Simulation summary

C10H24Cu2N4O8 (space group P-1), under 0.5 GPa pressure; PBEsol+DMFT (remark: not the ground state); largest long-lived d-shell local moment in the paramagnetic state: 0.820 μ_B; largest equal-time local magnetic moment of any d shell: 0.921 μ_B
ordered Sn0.5Si2.5N4 (space group Pm); DD-RSH-CAM; theoretical minimum direct band gap: 5.687 eV; optical transition energy (median): 12.07 eV
LaYO3 (space group R-3), +1.5% equibiaxial strain in (11-20), other strain components zero; DD-PBE0; theoretical band-gap energy: 6.19 eV
SnBi2HfO6 (space group R3); mBJ; theoretical band-gap energy: 2.26 eV
Ta4Co7Ag (space group R-3m), -1% uniaxial strain along [1-100]; HSEsol; theoretical band-gap energy: 0.00 eV
Ge2Si2C (space group Imm2), -1.2% biaxial strain in the (100) plane; DFT-PBEsol; DOS near EF (about ±0.2 eV): 0.105 states/eV per atom; strain-induced change in total energy: 2.859 meV/atom; average in-plane stress (tensile positive): -2.160 GPa
NdPd2Ge2 (space group I4/mmm); DFT-PBEsol; theoretical band-gap energy: 0.00 eV
NbS2 (space group P63/mmc), initially P63/mmc; r2SCAN+D3(BJ); DOS near EF (about ±0.4 eV): 0.575 states/eV per atom; Hill-averaged shear modulus GH: 35.65 GPa; aggregate Young's modulus Y (VRH): 87.05 GPa; elastic stiffness constant C11: 182.7 GPa; elastic stiffness constant C12: 53.60 GPa; elastic stiffness constant C13: 10.11 GPa
Ce4Pt3AuIn2 (space group Amm2); PET-OMat-S (machine-learned potential); ΔHf: -0.94 eV per atom
Al2SSeTe (space group P1), P1-type order, 62% pairs of dissimilar atoms; DFT-HSE06; strong-absorption onset (α = 10 μm⁻¹): 3.985 eV; 589 nm reflectivity: 18.42 %; refractive index at 589 nm: 2.504; k (589 nm): 0.000; refractive index at 193 nm: 2.466; k (193 nm): 1.928
Ti3MoSi4 (space group Pmmm), biaxial ε∥ = +1.5%, (001) plane; DFT-PBEsol; theoretical band-gap energy: 0.00 eV
Pd4NiCuSn2 (space group Pmmm), [010], [001] shear strain component = +3%; MACE-MPA-0 (machine-learned potential) (remark: without LO-TO splitting); top zone-centre optical mode: 195 cm⁻¹
BaSrAl4S8 (space group C222), +1% biaxial strain in the (100) plane; PBEsol+D3(BJ); theoretical band-gap energy: 3.85 eV
Na2YSbTe4 (space group P2/m); DFT-HSE06 (remark: doubtful); effective mass of electrons: 0.19 m_0
InAl4As4Sb (space group R3m), biaxial ε∥ = -1%, (0001) plane; MACE-MPA-0 (machine-learned potential); strain-induced change in total energy: 2.072 meV/atom; average in-plane stress (tensile positive): -1.314 GPa
LaHgGa (space group P63/mmc); PET-OMAD-S (machine-learned potential); volume: 24.2 A^3/atom